{"formula": "In4Te2SeS", "sg": "Pm", "case": "sheet, 2 layers", "xc": "PET-MAD-S 1.6+D3(BJ) (machine-learned potential)", "cleavage energy [J/m²]": 0.29}
{"formula": "MoW3Ge4Si4", "sg": "I4mm", "xc": "r2SCAN+SOC", "remark": "doubtful: it includes the strain energy of another functional's geometry", "E_form [eV per atom]": -0.10}